Formula	Symmetry	Theory	Shortest Ga–neighbor distance in the first coordination shell [Å]	d_max from Ga to its first coordination shell [Å]
Tl2Ga2SbBi3	Pm	GGA-PBEsol	2.809	3.035